According to DFT-r2SCAN, Ba1 Bi1 O6 Rh1 (space group #163) has a largest spin moment on one atom of 1.070 μB.